Computed values

GdZnCl5 [P4/n] by r²SCAN → net spin moment 0.00 μ_B/atom
CaCu2S2 [I41/amd] by HSE06 → net spin moment 0.00 μ_B/atom
KCuS [Pnma, No. 62] by r²SCAN → net spin moment 0.00 μ_B/atom
CaGd2B6C3 [R-3m, No. 166] by r²SCAN → net spin moment 0.00 μ_B/atom
FeMo2O4 [C2/m] by r²SCAN+U → net spin moment 0.00 μ_B/atom
CoRh2GeO6 [R3, No. 146] by r²SCAN+U (remark: the magnetic order is undecided) → net spin moment 0.30 μ_B/atom
YOs3P2 [P6/mmm, No. 191] by r²SCAN → net spin moment 0.00 μ_B/atom
EuRhPd [Imma, No. 74] by r²SCAN → net spin moment 2.17 μ_B/atom